Computed values

Task: estimate the GLLB-SC result for ordered Hf0.25Zr0.25Ti0.5O2 (space group Cm).
Answer: calculated energy gap 5.1 eV

Task: estimate the r2SCAN result for PbSi5Ge4C2 (space group Cm) (biaxially strained by +0.5% in the (001) plane).
Answer: calculated energy gap 0.0 eV

Task: estimate the PBE+D3(BJ) result for ReMo2NbS8 (space group Imm2).
Answer: calculated energy gap 0.7 eV

Q: What does HSE06@PBE give for CdZnIn4O8 (space group F-43m)?
A: The calculated energy gap is 2.7 eV.

Task: estimate the HSE06@PBE result for ordered Sn0.5Si0.5O2 (space group Cmmm).
Answer: calculated energy gap 3.7 eV

Q: What does LDA give for CrNaK3Cl6 (space group R-3m) (at 4 gigapascals)?
A: The calculated energy gap is 0.0 eV.

Task: estimate the PBE0@PBE result for BiSrO2I (space group Cmcm) (biaxially strained by +1% in the (010) plane).
Answer: calculated energy gap 4.5 eV

Q: What does HSE03 give for Mg4As2O9 (space group P-3)?
A: The calculated energy gap is 2.7 eV.

Q: What does BLYP give for NiCuCaP2 (space group I-4m2) (cell parameters taken from CaAgNiP2)?
A: The calculated energy gap is 0.0 eV.

Task: estimate the HSE06 result for KRbMn2F6 (space group Fm-3m).
Answer: calculated energy gap 5.3 eV

Task: estimate the r2SCAN+rVV10 result for PtNiSi2 (space group Pmc21) (-2% uniaxial strain along [010]).
Answer: calculated energy gap 0.0 eV

Task: estimate the PBEsol result for NaIn (space group Pmmn).
Answer: calculated energy gap 0.0 eV